First-principles data

[PBE] cubic Li2S(111) slab, thickness t = 13.2 Å: mean distance to the nearest neighbour = 2.458 Å, distance between the film's outermost nuclei = 11.27 Å, shortest distance between two atoms = 2.425 Å
[WC] SiC [#44], neutral Si monovacancy, +2.25% biaxial (110) strain, 32-atom supercell, Si-rich conditions (remark: doubtful: it includes the strain energy of another functional's geometry): formation energy = 7.93 eV